* alpha-Al2O3 in R-3c, Os on Al's site, net spin 2 μB at charge +3 and 3 μB at charge +2: r2SCAN (remark: one charge would lose its carrier to a band; this method missed its lab check) (+3/+2) thermodynamic transition level above the valence band edge -0.29 eV, (+3/+2) thermodynamic transition level below the conduction band edge 7.44 eV
* beta-Si₃N₄, Si-site Ce: r2SCAN with HSE06 band edges (remark: less sure for a partly filled d or f shell; a charge may not be stable; the carriers may be the host's own; the host's gap may be too narrow; not checked against measurements) (−1/−2) thermodynamic transition level above the valence band edge 5.72 eV, (−1/−2) thermodynamic transition level below the conduction band edge 0.04 eV
* α-GeSe in Pnma, O on Se's site: r2SCAN+rVV10 with HSE06 band edges (remark: a charge may not be stable) (0/−2) thermodynamic transition level above the valence band edge 1.34 eV, (0/−2) thermodynamic transition level below the conduction band edge 0.02 eV
* germanium interstitial in amorphous Si₃N₄, averaged over the lowest-energy site in each cell: r2SCAN (remark: not checked against measurements; a learned potential made the glass; the guest binds to a flaw of the glass in some cells; a charge between them is left out, as it didn't stay on the guest; inside a band) (+4/+2) thermodynamic transition level above the valence band edge -0.33 eV
* alpha-quartz SiO2 in P3221, P on O's site: HSE06 (remark: the host's gap may be too narrow; not checked against measurements) (0/−1) thermodynamic transition level above the valence band edge 4.90 eV, (0/−1) thermodynamic transition level below the conduction band edge 2.92 eV
* wurtzite AlN in P6₃mc, No. 186, N-site Ge, minimum-energy configuration at every charge state: DD-r2SCAN (remark: not checked against measurements) (+1/0) thermodynamic transition level above the valence band edge 2.85 eV, d(E_T − E_V)/dp, +1/0 level 9 meV/GPa, linear pressure coefficient of E_CBM − ε(+1/0) 35 meV/GPa
* B3 AlP, Al-site C: DD-RSH-CAM (remark: a lower state may be missing; this method missed its lab check) (+1/0) thermodynamic transition level above the valence band edge 1.83 eV, (+1/0) thermodynamic transition level below the conduction band edge 0.66 eV, (0/−1) thermodynamic transition level above the valence band edge 2.28 eV, (0/−1) thermodynamic transition level below the conduction band edge 0.21 eV
* zincblende AlAs, As-site O, minimum-energy configuration at every charge state: HSE06 (remark: not checked against measurements) (+1/0) thermodynamic transition level above the valence band edge 1.41 eV, d(E_T − E_V)/dp, +1/0 level -15 meV/GPa, linear pressure coefficient of E_CBM − ε(+1/0) -5 meV/GPa
* normal spinel MgAl₂O₄, Al-site La: HSE06 (remark: less sure for a partly filled d or f shell; the host's gap may be too narrow) (+1/0) thermodynamic transition level above the valence band edge 0.51 eV, (+1/0) thermodynamic transition level below the conduction band edge 6.67 eV
* zincblende CdS, Ta interstitial: r2SCAN with HSE06 band edges (remark: a lower state may be missing; spin-orbit coupling matters here, and is left out; less sure for a partly filled d or f shell; an unsure finite-size correction) (+5/+4) thermodynamic transition level above the valence band edge 0.44 eV, (+5/+4) thermodynamic transition level below the conduction band edge 1.67 eV
* cuprite Cu₂O, O-site Si: G₀W₀@r2SCAN + r2SCAN relaxation energies (remark: spin-orbit coupling matters here, and is left out; not converged with the cell's size; not checked against measurements) (+1/0) thermodynamic transition level above the valence band edge 0.29 eV
* triclinic HfZrO₄ in P-1, No. 2, Hf-site Ta, chemically ordered alloy: r2SCAN with HSE06 band edges (remark: spin-orbit coupling matters here, and is left out; less sure for a partly filled d or f shell; the host's gap may be too narrow; this method missed its lab check) (+1/0) thermodynamic transition level above the valence band edge 4.50 eV, (+1/0) thermodynamic transition level below the conduction band edge 0.88 eV, (0/−1) thermodynamic transition level above the valence band edge 4.88 eV, (0/−1) thermodynamic transition level below the conduction band edge 0.50 eV
* interstitial Al atom in amorphous hydrogenated silicon carbonitride, a-SiCN:H, containing 21 at.% H, averaged over the lowest-energy site in each cell: DD-PBE0 on r2SCAN geometries (remark: not checked against measurements; the glass is a bond-switching model; the guest binds to a flaw of the glass in some cells; an electronic state is unsure) (+1/0) thermodynamic transition level above the valence band edge 1.90 eV
* N on O's site in free-standing monolayer SnO: r2SCAN+rVV10 + SOC (remark: an unsure charge correction; such values missed their lab check) (−1/−2) thermodynamic transition level above the valence band edge 4.14 eV, (−1/−2) thermodynamic transition level below the conduction band edge -0.74 eV, ε(-1/-2) vs. vacuum -1.72 eV
* monoclinic Al₇BN₈ in Cm, No. 8, B-site Ru, chemically ordered alloy: DD-RSH-CAM (remark: less sure for a partly filled d or f shell) (−1/−2) thermodynamic transition level above the valence band edge 4.32 eV, (−1/−2) thermodynamic transition level below the conduction band edge 1.60 eV
* 2H-MoS2 in P63/mmc, Sr on Mo's site: G₀W₀@r2SCAN + r2SCAN+rVV10 relaxation energies (remark: not converged with the cell's size; a lower state may be missing; not checked against measurements) (0/−1) thermodynamic transition level above the valence band edge 0.15 eV